DFT results

At the PBE+rVV10L level, rhombohedral ScGa<sub>2</sub>AlO<sub>6</sub> (R3, #146) (remark: doubtful: it includes the strain energy of another functional's geometry) shows a mixing enthalpy with respect to R3 Ga<sub>3</sub>AlO<sub>6</sub> and R3 Sc<sub>3</sub>AlO<sub>6</sub> of 13.34 meV atom⁻¹.